With PBEsol, we obtain for Lu2PdZnO6 [No. 148] an elastic constant C33 of 123.1 GPa, an elastic constant C44 of 37.72 GPa, a highest Γ-point phonon frequency of the simulation cell of 618.7 cm^-1, a VRH Poisson's ratio of 0.335, a longitudinal acoustic velocity (polycrystalline average) of 4.599 km/s and a S-wave velocity of the polycrystalline material of 2.292 km/s.